Computed values

TASK gives fluorine interstitial close to the amorphous HfO₂/amorphous InGaZn₄O₇ interface (3.3 Å into the amorphous InGaZn4O7 from interface 1, bonded to 1 In + 1 Zn at charge -1) (remark: one site in one model; shallow levels aren't counted; includes a wider rearrangement of the stack) a stable charge across the gap of amorphous InGaZn4O7 of -1 e.